When ordered Si0.5Sn0.5 (P63mc) (-1.5% biaxial strain in the (0001) plane, other dimensions held) is calculated with DFT-r2SCAN (remark: without LO-TO splitting), the ω_max(Γ) is 362 cm^-1.

When ordered RhAsSe0.75S0.25 (Cm) is calculated with MACE-MPA-0 (machine-learned potential) (remark: without LO-TO splitting), the ω_max(Γ) is 290 cm^-1.

When Br6GeK2Pb (R3) (at 1.5 GPa) is calculated with DFT-HSE06 (remark: without LO-TO splitting), the ω_max(Γ) is 163 cm^-1.

When C3CrSiTa (P3m1) is calculated with DFT-r2SCAN (remark: without LO-TO splitting), the ω_max(Γ) is 732 cm^-1.